Calculations on ordered TlGaSe<sub>1.5</sub>Te<sub>0.5</sub> in R3m with LDA yield a volume of 28 Å³ per atom.